DFT results

Σ5 (210)[001] symmetric tilt grain boundary in fcc Ir, stretched perpendicular to the GB plane at 0 K, in-plane lattice parameters fixed, bicrystal of 30 sites, 3.9 Å minimum width, GBs 13 Å apart, energy cutoff of 450 eV, strain measured from the undoped bicrystal length, tension taken as positive | DFT (PBEsol) (remark: a rearranged structure's, as it has already given way in part) | normal traction at 15% strain: 28.5 GPa | normal traction at 18% strain: 33.0 GPa
interstitial C at the Σ7 (321)[-111] symmetric tilt grain boundary in bcc W, 0 K tensile test normal to the GB at fixed cross section, one C solute per 0.38 nm² of GB, bicrystal model with 60 sites, 5.5 Å smallest width and 13 Å GB spacing, elongation relative to the clean bicrystal, tension positive | r2SCAN meta-GGA (remark: not fully relaxed) | normal traction at 21% strain: 21.9 GPa
fcc Cu Σ5(310)[001] symmetric tilt grain boundary with substitutional Mn, 0 K tensile test normal to the GB at fixed cross section, one Mn solute per 0.20 nm² of GB, bicrystal model with 40 sites, 3.6 Å smallest width and 12 Å GB spacing, elongation relative to the clean bicrystal, tension positive | DFT (PBEsol) | normal traction at 18% strain: 19.9 GPa | normal traction at 19.5% strain: 20.2 GPa | normal traction at 20.25% strain: 20.3 GPa
(103)[010] symmetric tilt grain boundary in C11b MoSi2, stretched perpendicular to the GB plane at 0 K, in-plane lattice parameters fixed, bicrystal of 36 sites, 3.2 Å minimum width, GBs 12 Å apart, energy cutoff of 450 eV, strain measured from the undoped bicrystal length, tension taken as positive | RPBE | normal traction at 0% strain: -0.6 GPa | normal traction at 3% strain: 10.7 GPa | normal traction at 6% strain: 18.9 GPa | normal traction at 9% strain: 24.4 GPa | normal traction at 12% strain: 28.5 GPa | normal traction at 13.5% strain: 30.0 GPa